DFT results

Mg2AlVO6 (magnesium aluminum vanadium oxide) in #146; r2SCAN; formation energy from the elements: -2.95 eV per atom
Hf3Cu4SiGe in P-6; AM05; average DOS within approximately ±0.2 eV of the Fermi level: 0.327 states/eV per atom
Hf2TaS5Te in #8; HSE06+D3(BJ) (remark: doubtful: it includes the strain energy of another functional's geometry); formation energy from the elements: -1.45 eV per atom
RuCuAl2 intermetallic in #123; PBEsol; formation energy from the elements: -0.51 eV per atom
Rb2BaCd2Se4 (rubidium barium cadmium selenide) in #12; vdW-DF-cx (remark: doubtful); hole conductivity effective mass (directional harmonic mean): 0.943 m_e
C15 LaIr2; PBEsol+D3(BJ); average DOS within approximately ±0.2 eV of the Fermi level: 0.542 states/eV per atom; shear modulus (VRH average): 82.04 GPa; polycrystalline Young's modulus (Hill): 217.9 GPa; c11: 294.8 GPa; c12: 168.9 GPa; c44: 97.97 GPa
WC in Fm-3m; MS1; average DOS within approximately ±0.2 eV of the Fermi level: 0.526 states/eV per atom; average Fermi velocity: 7.478 10⁵ m/s; total energy with respect to the WC structure type: 508.4 meV/atom
Lu2RuIr intermetallic in #225, on the lattice of Sc2RuIr; HSE06; calculated bandgap: 0.00 eV
Cs2ZnSi in Cmcm, -1% biaxial strain in the (001) plane; SCAN; calculated bandgap: 0.75 eV
LaNi4Al3 intermetallic in #166; PBEsol; volume: 14.8 Å³/atom
Hf2Te3SeCl4 in #8, on the lattice of Hf2Te3SCl4; evGW0@r²SCAN; calculated bandgap: 1.34 eV
ordered Ba0.5Sr0.5ZnSi in #187; PET-OMAD-S (machine-learned potential) (remark: without LO-TO splitting); top zone-centre optical mode: 291 cm-1
SrLaAgSe3 (strontium lanthanum silver selenide) in #12, +1.5% biaxial strain in the (010) plane, other dimensions held; HSEsol; calculated min. direct gap: 1.730 eV
hexagonal Gd2O2S, +2.25% biaxial strain in the (11-20) plane, other dimensions held; r2SCAN; magnetic moment per atom: 2.80 μ_B/atom
NaBiSTe in #160; PBEsol; formation energy from the elements: -0.63 eV per atom
SrSn2Se3 in Immm; r2SCAN; hole conductivity effective mass (directional harmonic mean): 0.154 m_e
HfCuGa2 intermetallic in #63, at 8 GPa; HSE06; average DOS within approximately ±0.2 eV of the Fermi level: 0.339 states/eV per atom
TiCo3Al2 intermetallic in #123; PBEsol; formation energy from the elements: -0.58 eV per atom
NiSbO4 in #109, on the lattice of NiPO4; HSE06; magnetic moment per atom: 0.17 μ_B/atom
BaBi2 intermetallic in #12; HSE06; relative energy vs. the P21/m polymorph: 83.56 meV/atom
ordered In0.125Al0.875As0.875P0.125 in #8, -3% biaxial strain in the (100) plane; r2SCAN; hole conductivity effective mass (directional harmonic mean): 0.313 m_e; energy difference ΔE with respect to the unstrained lattice: 23.33 meV/atom; average in-plane stress (tensile positive): -5.579 GPa
SiP2O6F2 in P-3, -1.5% biaxial strain in the (0001) plane; rev-vdW-DF2 (remark: doubtful); hole conductivity effective mass (directional harmonic mean): 3.056 m_e
Tl5AgO2Te in #123; PBEsol; average DOS within approximately ±0.2 eV of the Fermi level: 0.211 states/eV per atom
Ni2AgCu2In intermetallic in #156; r2SCAN; average DOS within approximately ±0.2 eV of the Fermi level: 0.461 states/eV per atom